Simulation summary

Crystal, Symmetry, Method, Bulk modulus B0 [GPa]
HfFe2Pd9, No. 123, PET-OMat-S (machine-learned potential), 165
Zn7Cu, No. 69, DFT (PBEsol), 94
Cs2KMoBr6, No. 225, optPBE-vdW, 18
MnAl2GeO6, No. 146, MACE-MPA-0 (machine-learned potential), 201
EuI2, No. 62, DFT (r2SCAN), 17
ZrFeNi6, No. 123, MACE-MPA-0 (machine-learned potential), 192
Ti6IrGa2, No. 189, MACE-MPA-0 (machine-learned potential), 129
Li3TaO4, No. 217, hybrid DFT (HSE06), 106